We ran the Bethe-Salpeter equation for an X-ray absorption spectrum (on r2SCAN's bands) on Zn3V2O8 in Cmce (remark: at one of O's 3 sites) and found that its cross-section at the first peak of the O K edge by the Bethe-Salpeter equation is 2.18 Mb.
We ran r2SCAN meta-GGA on BCo<sub>2</sub>Nb in P2<sub>1</sub>/c and found that its bulk modulus is 241 GPa.
When Ag<sub>2</sub>CdS<sub>4</sub>Si in I-4 (temperature: 300) is calculated with Boltzmann equation in the hybrid HSE06, the mean lattice thermal conductivity at 300 K by the Boltzmann equation in HSE06 is 0.77 W/(m K), the lattice thermal conductivity in its worst direction at 300 K by the Boltzmann equation in HSE06 is 0.70 W/(m K), the ratio of the best direction's lattice thermal conductivity to the worst's at 300 K by the Boltzmann equation in HSE06 is 1.15, the mean width of the phonons, as a share of their frequency, at 300 K by the Boltzmann equation in HSE06 is 5.19 % and the share of the lattice thermal conductivity that is tunnelling between modes at 300 K by the Boltzmann equation in HSE06 is 16.02 %.
Experimentally, SnSe2 (CdI2 type, P-3m1) has a smallest direct gap of 1.97 eV (single crystal, 77 K, allowed direct transitions, optical absorption edge). When SnSe2 in P21/c is calculated with HSE06 hybrid DFT, the calculated least direct gap is 2.33 eV.
When Mo<sub>2</sub>O<sub>6</sub>W in P4<sub>2</sub>/mnm is calculated with HSE06 hybrid DFT, the calculated least direct gap is 1.28 eV and the density is 7.56 g/cm³.
When NiVO4 in C2/m is calculated with HSE06 hybrid DFT, the formation energy is -1.77 eV/atom.
When Ba<sub>2</sub>IInO<sub>3</sub> in P4/nmm is calculated with strained cells' stresses (r2SCAN), the longitudinal modulus, as AMSET was given it is 60 GPa.
When a CuLi<sub>2</sub>Sn(110) slab in F-43m is calculated with r2SCAN meta-GGA, the work function is 4.01 eV.
We ran HSE06 hybrid DFT on CsPrS<sub>2</sub> in P6<sub>3</sub>/mmc (remark: 4f levels left out) and found that its calculated least direct gap is 3.46 eV.
We ran r2SCAN meta-GGA on Hf<sub>2</sub>Sb<sub>3</sub>Zn in P-4m2 and found that its net magnetic moment is 0.00 μB/atom.
We ran r2SCAN meta-GGA on the (321) surface of V3Co in Pm-3n (no spin) and found that its surface energy is 3.28 J/m2.
When Ce<sub>2</sub>Co<sub>15</sub>Ni<sub>2</sub> in R-3m is calculated with r2SCAN meta-GGA, the formation energy is -0.05 eV/atom.